DFT results

RbLiFe₂O₄ (space group P6₃22, No. 182) by r²SCAN => E_form -1.8 eV/atom
KTl₂AlF₆ (space group Fm3̄m, No. 225) by PBE => volumetric mass density 5.67 g cm⁻³, energy above the convex hull of competing phases -13 meV per atom, cohesion energy 4.26 eV/atom
Mg5B6O14 (space group C2/c) by PBE0 => net spin moment 0.0 Bohr magnetons per atom
La₂BrCl₂ (space group C2/m, No. 12) by r2SCAN+rVV10 => volumetric mass density 4.55 g cm⁻³, energy above the convex hull of competing phases 45 meV per atom, cohesion energy 4.62 eV/atom